When a polar tetragonal (P4mm) PbTiO₃(001) slab between the (001) faces of two short-circuited iridium electrodes (16 cation planes thick, ending in TiO₂ below and PbO above, fcc Ir strained to fit the film, abrupt single-domain model, polarized toward the top interface) is calculated with r²SCAN+rVV10 (remark: the same calculation in HSE06 missed its lab check), the conduction-band offset from the electrode Fermi level (P away from the interface) is 0.73 eV, the conduction-band offset from the electrode Fermi level (P toward the interface) is 1.00 eV, the E_F − E_V at the interface that the polarisation points away from is 1.33 eV and the Φ_p (P pointing toward the interface) is 1.06 eV.